Calculated properties

We ran r²SCAN on a neutral vacant Mn site (Vac_Mn) in MnCO₃ (manganese carbonate) (space group P2/c, No. 13) (supercell of 40 atoms) (remark: not the ground state) and found that its mean outward displacement of first-shell atoms from the defect site is 0.266 angstrom and its largest displacement of a host atom is 0.380 angstrom.
When a neutral Li interstitial (Li<sub>i</sub>) in Ba<sub>2</sub>Zr<sub>3</sub>O<sub>8</sub> (space group C2/m) (simulation box of 26 atoms) is calculated with GGA-PBEsol, the calculated widest gap in the density of states around E<sub>F</sub> is 3.692 eV and the calculated energy of the lowest unoccupied state relative to the highest occupied state is 0.000 eV.
We ran DD-RSH-CAM on Bi-site Zr (Zr<sub>Bi</sub>) in Cs<sub>2</sub>LiBiCl<sub>6</sub> (space group Fm-3m) (1 out of 4) (remark: doubtful) and found that its calculated widest gap in the density of states around E<sub>F</sub> is 3.090 eV.
When Sc<sub>2</sub>IrCo (space group P4/mmm) is calculated with r²SCAN, the unit-cell parameter a is 4.522 angstrom and the lattice parameter c is 3.162 angstrom.
We ran TM on the TiGeN<sub>2</sub>O(010) surface (space group Cc) (12.0 Å thick film) and found that its E<sub>vac</sub> − E<sub>VBM</sub> is 5.2 eV.
We ran GGA-PBEsol on the HgAlSCl(11-20) surface (space group P3m1) (5.4 Å thick film) and found that its electron affinity is 3.9 eV.
We ran HSE on the Sr<sub>4</sub>Sb<sub>2</sub>N(100) surface (space group I4/mmm) (5.0 Å thick film) (remark: doubtful) and found that its D(E) averaged from about 0.2 eV below to about 0.2 eV above E<sub>F</sub> is 0.692 states/eV per atom.
When a sheet of Hf3Se2 (space group I4/mmm) (3 layers) is calculated with HSE03, the calculated band gap E<sub>g</sub> is 0.0 eV.
When NbVSi (space group Pnma) is calculated with PET-OMat-S (machine-learned potential), the formation enthalpy is -0.6 eV atom⁻¹.
We ran GGA-PBEsol on the Rb<sub>4</sub>BeP<sub>2</sub>(11-20) surface (space group R-3m) (14.4 Å thick film) and found that its E<sub>vac</sub> − E<sub>VBM</sub> is 2.5 eV.
We ran r²SCAN on a neutral N interstitial (N<sub>i</sub>) in hcp hafnium (simulation box of 36 atoms) and found that its largest displacement of a host atom is 0.029 angstrom.
When Se-site Cl (Cl<sub>Se</sub>) in Hf<sub>2</sub>TaS<sub>4</sub>Se<sub>2</sub> (space group P-1) (1 out of 8) is calculated with PET-MAD-S 1.6 (machine-learned potential) (remark: doubtful: it includes the strain energy of another functional's geometry), the ΔE<sub>sub</sub> is -0.8 eV.